Task: estimate the ωB97X result for trigonal Sn<sub>3</sub>GeS<sub>3</sub>Se<sub>5</sub> (space group P3m1).
Answer: calculated widest band gap in the vicinity of the Fermi level 5.041 eV and calculated HOMO-LUMO gap 5.041 eV